{"compound": "Ga2ZnAu4Ca", "space_group": "R-3m", "method": "r2SCAN meta-GGA", "E_f [eV/atom]": -0.39}
{"compound": "Ti3N", "space_group": "P6322", "method": "r2SCAN meta-GGA", "mean atomic volume [Å^3/atom]": 13.8}